First-principles data

W2Se3Te (C2/m), sheet, 2 layers | HSE06@PBE | theoretical bandgap energy: 1.6 eV
cobalt(II) selenide(11-20) (P63/mmc), d_slab = 5.3 Å | DFT (PBE) (remark: doubtful: it includes the strain energy of another functional's geometry) | γ_surf: 0.4 J m-2
MoSeTe (Pm) | optB88-vdW | orientationally averaged effective hole mass (harmonic average): 1.278 m0
Na2LiAg2F5 (Imm2) | PBE+D3(BJ) | theoretical bandgap energy: 0.8 eV
MnSe (R-3m), neutral Se interstitial, 28-atom cell | DFT (PBEsol) | maximum host-atom displacement Δr_max: 1.595 Å
BeCdSn2P4(100) (I-4), d_slab = 14.2 Å | PBE+D3 (remark: doubtful: it includes the strain energy of another functional's geometry) | γ_surf: 1.1 J m-2
Fe4Co6AlGa (I4/mmm) | DFT (PBE) | electronic DOS in a window of about ±0.4 eV centered on the Fermi energy: 0.530 states/eV per atom | spin polarisation in the vicinity of the Fermi level: -31.29 % | largest atomic spin magnetic moment: 2.803 Bohr magnetons | E_mix (ref. Fe2Co3Al and Fe2Co3Ga, both P4/mmm): 0.190 meV per atom
polar orthorhombic hafnia (Pca21) | AM05 | theoretical bandgap energy: 4.3 eV [experiment: HfO2 (phase not stated): band gap 5.8 eV]